DFT results

PBEsol on HSE06 geometries predicts that Cl on O's site next to Ga on Zr's site in monoclinic ZrO2 (P21/c) (charge -1, spin 1/2, on the O site with 3 Zr at a mean 2.09 Å, about C1 symmetry, nucleus: Zr with 7 O at 2.05 to 2.30 Å, 3.29 Å from the atom with the most spin) (remark: not checked against measurements; this charge is never the stable one) has a quadrupole coupling eQVzz/h of ⁹¹Zr of -20.7 MHz.
HSE06 gives Hf-site Pt (Pt_Hf) in ordered Hf₀.₅Zr₀.₅O₂ (Pc, #7) (polar orthorhombic phase, Hf and Zr in alternate (001) planes, charge -3, spin 1/2, about C1 symmetry, nucleus: Zr with 7 O at 2.07 to 2.32 Å, 3.9 Å from the atom with the most spin) (remark: not checked against measurements; this charge is never the stable one; the sign means little, as η is near 1) a quadrupole coupling eQVzz/h of ⁹¹Zr of 23.9 MHz and a field-gradient asymmetry η of 0.93.